Simulation summary

1. HF* → F* + H* on F-precovered Rh(111) (11.9 F atoms/nm²), 1.01 nm² cell: optB88-vdW//rev-vdW-DF2 (remark: the same calculation in rev-vdW-DF2 missed its lab check on clean surfaces' barriers; the barrier may be too high, as the path starts above the reactants' lowest state; a lower path, on which other bonds change too, may exist; only an estimate, as no saddle converged; it binds differently on the clean surface) coverage-induced shift of the transition-state energy from its clean-surface value, both relative to the gas phase 1.57 eV
2. surface reaction N₂O_ads → NO_ads + N_ads on Ru(0001) with 2.0 × 10¹⁴ cm⁻² of preadsorbed CH₂CHCHCH₂, 1.02 nm² cell: optB88-vdW//rev-vdW-DF2 (remark: the same calculation in rev-vdW-DF2 missed its lab check on clean surfaces' barriers; the clean surface's value is doubtful) coverage-induced shift of the transition-state energy from its clean-surface value, both relative to the gas phase -0.23 eV
3. the reaction MoF6* + B* → MoF5* + BF* on Mo(321) precovered with 16.2 B per nm², 1.11 nm² cell: RPBE//rev-vdW-DF2 (remark: the search may have missed a lower arrangement of the layer; the clean surface's value is doubtful; it binds differently on the clean surface) coverage-induced shift of the transition-state energy from its clean-surface value, both relative to the gas phase 1.25 eV
4. the reaction HCOOH* → COOH* + H* on Ir(211) precovered with 1.8 CH2CHCH2 per nm², 1.09 nm² cell: RPBE//rev-vdW-DF2 (remark: the clean surface's value is doubtful) coverage-induced shift of the transition-state energy from its clean-surface value, both relative to the gas phase 0.22 eV
5. the reaction Si2Cl6* → SiCl2SiCl3* + Cl* on Co/Si-terminated CoSi(100) precovered with 20.5 Co per nm², 1.17 nm² cell: optB88-vdW//rev-vdW-DF2 (remark: the same calculation in rev-vdW-DF2 missed its lab check on clean surfaces' barriers; it binds differently on the clean surface; further bonds break past the saddle) coverage-induced shift of the transition-state energy from its clean-surface value, both relative to the gas phase 0.81 eV